First-principles data

MoS2, sheet | PBE0@PBE | electron affinity χ: 3.45 eV
WRuP2Cl2 in P-6m2 | rev-vdW-DF2 | atomic volume: 17.5 Å^3/atom